DFT results

r2SCAN ΔSCF on r2SCAN+rVV10 geometries gives a C atom (in C7H12HfNO; bonded to H, 2 C and Hf; one of 5 alike) of the adsorbed product of the step O-Hf(C5H5)(NMe2)2* + H2O → O-Hf(C5H5)(NMe2)(OH)* + HNMe2 (earlier: HfCp(NMe2)3 binds at O-H and loses NMe2 as HNMe2) on hydroxylated monoclinic HfO2(001), with 7.6 bridging OH per nm² (coverage 0.95 per nm²) (remark: its lab check passed, but had no case like this; the product may have lower forms) a BE(C 1s) relative to E_vac of the surface prior to adsorption (single-line experimental calibration) of 289.95 eV.